Computed values

| formula | space group | system | theory | remark | result |
|---|---|---|---|---|---|
| sapphire (aluminum(III) oxide) | - | Cu substitutional on Al (CuAl), net magnetization 1 μB (q = -1), 0 μB (q = -2) | r2SCAN + one-dimensional multiphonon theory with HSE06 coupling | from an extrapolated curve; other routes probably dominate; such values missed their lab check badly, and real capture can be far faster | direct nonradiative multiphonon hole capture cross section at T = 300 K, initial charge state -2 4.3e-24 cm² |
| bromellite (beryllium monoxide) | - | complex formed by a B substitutional on Be and a B substitutional on Be (BBe–BBe), charge -2, atom: B with 2 O at 1.40 to 1.62 Å, 1 B at 1.53 Å and 2 Be at 1.97 to 1.99 Å, part of the defect | PBEsol ΔSCF on r2SCAN geometries | such values missed their lab check, which had only other elements | B 1s core-level binding energy shift relative to substitutional B on the Be site in charge state +1 -6.56 eV |
| tetragonal Al3 Hf1 | I4/mmm, #139 | free-standing 1.28 nm diameter [110] nanowire, D0₂₂ phase, 42 atoms per 1D cell, Al$_{31}$Hf$_{11}$, 300 K, j ∥ wire axis | r²SCAN | not checked against measurements | G$_{ball}$ 6.13 G₀; ballistic electrical conductance divided by cross-section area 0.369 ×10¹⁵ S/m²; area-normalized ballistic conductance relative to bulk 0.793; conductivity ratio σ/σ$_{bulk}$ assuming equal, constant relaxation times 0.323 |
| boundary diffusion of Mo in hcp Ru along the (11$\bar{2}$3)[1$\bar{1}$00] symmetric tilt boundary | - | - | RPBE | the same calculation in r2SCAN missed its lab check | activation energy for diffusion along [1$\bar{1}$00] (including any defect formation energy) 2.49 eV; activation energy for diffusion along [11$\bar{2}$$\bar{2}$] (including any defect formation energy) 2.74 eV |
| hydroxylated α-cristobalite SiO$_{2}$(101) (single silanols, 4.9 OH/nm²) | - | reaction Zr-O-H* + LaCp3 → Zr-O-La(C5H5)2* + CpH (next cycle's ligand exchange; following O-H* + ZrCl4 → O-ZrCl3* + HCl and then O-ZrCl3* + H2O → O-ZrCl2(OH)* + HCl and then O-ZrCl2(OH)* + H2O → O-ZrCl(OH)2* + HCl and then O-ZrCl(OH)2* + H2O → O-Zr(OH)3* + HCl; the grafted Zr is bonded to one O and one OH of the surface), lateral cell size 1.63 nm² | RPBE//r2SCAN+rVV10 | not checked against measurements | ΔE$_{ads}$ of the pre-reaction complex (negative when bound) 0.21 eV; E(separated products) − E(separated reactants) 0.18 eV; overall reaction energy at the most favourable site found (isolated reactants → isolated products) -0.37 eV; pre-desorption reaction energy E$_{rxn}$ (vs. separated reactants) 0.03 eV; desorption energy E$_{des}$ of the gaseous product 0.15 eV |
| MgO | Fm-3m | B on Mg's site next to Ti on Mg's site, charge +1, spin 1, about C1 symmetry, nucleus: O with 5 Mg at 2.05 to 2.13 Å and 1 Ti at 2.20 Å, 2.2 Å from the atom with the most spin | HSE06 | - | ¹⁷O Fermi contact term 1.05 MHz; anisotropic part b of the ¹⁷O hyperfine interaction (A∥ = a$_{iso}$ + 2b) 1.38 MHz; ¹⁷O C$_{Q}$ -0.43 MHz; asymmetry parameter η 0.53; atomic spin population (Voronoi partitioning) 0.045 electrons; local p-channel spin population (PAW-sphere projection) 0.011 electrons |
| gaseous Mo(HCOO)(acac)2(OH) | - | acac: acetylacetonate | ωB97X-D3(BJ) | - | μ 6.30 D |
| Si0.5Ge0.5(100), with OH on each dimer's Si and H on its Ge, on alternate sides of the row | - | etch step (*Ge)2(*GeH)Si(OH) + HF(g) + H2O(g) → (*Ge)(*GeH)SiF(OH) + *GeH + H2O(g) (HF breaking the Si-Ge back bond, with H2O as the proton's relay), at the Si that starts bonded to O at 1.66, Ge at 2.39, Ge at 2.39 and Ge at 2.46 Å, whose 2.39 Å bond breaks, 1.22 nm² cell | HSE06-D3(BJ)//r2SCAN+rVV10 | r2SCAN+rVV10 missed its lab check on barriers; a lower path may exist; one random arrangement of the alloy | reaction barrier measured from the adsorbed initial state 1.83 eV; energy of the transition state with respect to the infinitely separated reactants 0.65 eV; activation energy of the reverse reaction starting from the adsorbed products 1.71 eV |
| the reaction Cu(hfac)2* + H* → Cu(hfac)* + Hhfac* on Cu(111) | - | Hhfac: hexafluoroacetylacetone (enol), hfac: hexafluoroacetylacetonate | RPBE//rev-vdW-DF2 | a lower path, on which other bonds change too, may exist; a lower minimum lies just before the saddle; only an estimate, as no saddle converged | ΔE‡ from the separately adsorbed reactants 1.66 eV |
| wurtzite aluminium nitride | - | complex formed by an Y substitutional on Al and an Al vacancy defect (YAl–VAl), charge -2, spin 1/2, about Cs symmetry, nucleus: Y with 4 N at 2.17 to 2.26 Å, part of the defect, 4.51 Å from the atom with the most spin | PBEsol on HSE06 geometries | the isotropic part lacks core polarization | isotropic hyperfine constant a of yttrium-89 0.47 MHz; ⁸⁹Y uniaxial hyperfine constant (A∥ − a$_{iso}$)/2 -0.94 MHz |
| P diffusion along the Σ9 (114)[1$\bar{1}$0] STGB in bcc Mo | - | - | r²SCAN | this method missed its lab check | activation energy for migration of the P interstitial or interstitialcy along [1$\bar{1}$0] 1.34 eV; activation energy for migration of the P interstitial or interstitialcy along [22$\bar{1}$] 3.19 eV |
| shorted capacitor of polar (Pca21) Hf0.5Zr0.5O2 (001) on Ti-ended TiN(111) and under Ta(110) | - | 8 cation planes thick, ordered alloy, rock-salt TiN and bcc Ta strained to fit the film, abrupt single-domain model, polarization counted from cubic fluorite, polarized toward the top interface | RPBE on r2SCAN+rVV10 geometries | not checked against measurements | out-of-plane electric field E$_{film}$ (negative if opposed to the polarization P) 3.7 MV/cm |
| SiO$_{2}$/GaN structure with polar interfaces | - | N vacancy with added F (charge 0; 0.2 Å into the GaN from the interface at the Ga face (0001) of GaN; nearest its centre are F at 0.0 Å, Ga at 1.9 Å and Ga at 1.9 Å) in a stack | PBEsol on HSE06 geometries | atoms' shifts narrowly missed their lab check; one small model of the interface | defect-induced Ga 2p XPS binding energy shift in the initial-state approximation, averaged over 2 atoms located 1.9 Å from the center of the defect 0.42 eV; defect-induced Ga 2p BE shift in the initial-state approximation (one atom, 2.5 Å from the defect center) 0.10 eV; defect-induced O 1s BE shift in the initial-state approximation (one atom, 2.6 Å from the defect center) -0.01 eV; defect-induced O 1s BE shift in the initial-state approximation (one atom, 2.7 Å from the defect center) -0.03 eV; defect-induced N 1s BE shift in the initial-state approximation (one atom, 2.9 Å from the defect center) 0.24 eV; defect-induced N 1s BE shift in the initial-state approximation (one atom, 3.0 Å from the defect center) 0.27 eV |
| rutile tin(IV) oxide | P4$_{2}$/mnm, #136 | Fe substitutional on Sn (FeSn), charge state -1, 5 unpaired electrons | HSE06 | - | Fe-O bond length (4 nearest O atoms) 2.04 Å; stretching force constant between iron and each of its 4 nearest oxygen atoms 2.2 eV/Å²; Fe–O distance (5th to 6th nearest O atoms) 2.04 Å; radial spring constant between iron and the 5th to 6th closest oxygen atoms 1.9 eV/Å² |
| HfZrO4 | Pc | W on Hf's site next to Y on Hf's site, polar orthorhombic phase, Hf and Zr in alternate (001) planes, charge +1, atom: O with 1 W at 1.82 Å, 1 Zr at 2.36 Å and 1 Y at 2.40 Å, 1.8 Å from the defect | PBEsol ΔSCF on r2SCAN geometries | such values missed their lab check | O 1s XPS chemical shift vs. the equivalent site in the defect-free crystal 1.08 eV; O 1s core-level shift with respect to the site-averaged pristine bulk value 0.85 eV |
| monoclinic HfO2 | P21/c | C on O's site next to a vacancy of O, on the O site with 4 Hf neighbours at a mean 2.20 Å and the O site with 3 Hf neighbours at a mean 2.08 Å, net spin 0 μB at charge +2 and 1 μB at charge +1, in a metastable form at charge +1 | HISS | it has rearranged away from the named sites; one charge is never the lowest (negative U); one vibration describes it poorly; such values missed their lab check | HR factor, q = +2, starting at the q = +1 geometry 64; effective vibrational energy ħΩ of the charge +2 state along the +2/+1 configuration coordinate 20 meV; HR factor, q = +1, starting at the q = +2 geometry 39; effective vibrational energy ħΩ of the charge +1 state along the +2/+1 configuration coordinate 27 meV |
| hafnon (hafnium(IV) silicate) | - | Pb substitutional on Si (PbSi) | r²SCAN | this charge state isn't settled | shortest Pb–O bond length, q = -1 2.05 Å; displacement of Pb from the lattice site in charge state -1 0.59 Å; shortest Pb–O bond length, q = -2 2.14 Å; displacement of Pb from the lattice site in charge state -2 0.62 Å |
| single quintuple layer of In$_{2}$S$_{2}$Se in the α-In$_{2}$Se$_{3}$ type with S-In-S-In-Se atomic sheets from the bottom | - | reaction coordinate s = path length over all atoms, coherent switching at fixed lattice starting with the fourfold metal below and sixfold above, polar form: fourfold metal below | r2SCAN+rVV10 | not checked against measurements | height of the central anion layer above the metals' mean position at s = 2.72 Å -0.06 Å; height of the central anion layer above the metals' mean position at s = 3.11 Å -0.15 Å; height of the central anion layer above the metals' mean position at s = 3.5 Å -0.24 Å; height of the central anion layer above the metals' mean position at s = 3.76 Å -0.28 Å; height of the central anion layer above the metals' mean position at s = 4.14 Å -0.34 Å; height of the central anion layer above the metals' mean position at s = 4.51 Å -0.37 Å |
| low-density amorphous InGaZnO$_{4}$ (5.24 g/cm³) | - | O atom (neighbours Ga at 1.90 Å (which has 4 O), Ga at 1.93 Å (5 O), In at 2.06 Å (4 O); 2.32 Å from the defect) at an O vacancy (charge +2; the missing O was bonded to 1 In, 1 Ga and 1 Zn; nearest metals Ga at 2.1 Å, In at 2.4 Å, Zn at 2.4 Å, Zn at 2.8 Å and In at 3.2 Å), convolved with a 1 eV broadening function, energies calibrated on the observed peak of ZnO | LAK with a full core hole on r2SCAN geometries | not checked against measurements; a learned potential made the glass | O K-edge XANES peak cross-section (only peak) 1.07 Mb |
| one-third dissociated H$_{2}$S monolayer on zinc-blende ZnS(110) (one molecule per surface Zn, fragments SH and H) | - | band of the less bonded S-H stretch of hydrogen-bonded SH2 bonded to Zn (the lower in wavenumber of 2 such; one mode per cell) at the reacting site after the step S-H* + SiMe3(NMe2) → S-SiMe3* + HNMe2, A$_{cell}$ = 1.2 nm² | PBEsol | the product may have lower forms | average length of the bonds undergoing the stretching vibration 1.383 Å |
| clean InN(0001) with a 2×2 In-adatom reconstruction | - | reaction B(C2H5)3(g) → B(C2H5)2* + C2H5* (dissociative adsorption; B(C2H5)2 goes to the In adatom and C2H5 to the In rest atom) at an adatom and the nearest rest atom (bare In and bare In), lateral cell area of 1.30 nm² | RPBE//r2SCAN+rVV10 | r2SCAN+rVV10 missed its lab check on barriers; its electronic state is in doubt; the path was followed in a higher electronic state; the surface has already gained unpaired spins | activation energy with respect to the adsorbed reactant 1.38 eV; max(E$_{j}$ − E$_{i}$) over all states i and later states j of the reaction path 1.86 eV |
| bare GaN(10-10) | - | Ga atom (in CH3Ga; bonded to C, and to 2 N and Ga of the surface) of reacted GaMe3 (split into CH3Ga (on Ga and N) and 2 × CH3 (on Ga)), coverage 1.01 per nm² | PBEsol ΔSCF on r2SCAN+rVV10 geometries | not checked against measurements; other products may be lower | Ga 2p3/2 binding energy shift relative to Ga bonded to 3 C in gas-phase trimethylgallium -0.11 eV |
| initially bare Ge(100), with buckled dimers (p(2×2)), after adsorbing 6.3 HCl per nm² | - | removal of one surface atom as GeCl2(g), 1.28 nm² cell | rev-vdW-DF2//r2SCAN+rVV10 | not checked against measurements; a rebuilt layer, which a real surface needn't reach; an upper bound | energy cost of removal at the easiest site found, with any ligands abstracted from the surface 1.30 eV |
| oxygen vacancy in amorphous indium–tin–zinc oxide (In:Sn:Zn atomic ratio 3:1:2) | - | - | DD-PBE0 | a learned potential made the glass; not checked against measurements; only 6 of 24 sites gave a value; in r2SCAN it would probably ionise first at most sites; a larger cell would probably lower r2SCAN's barrier at most sites | σ over sites of the lowest single-hop barrier for vacancy migration, charge 0 0.91 eV |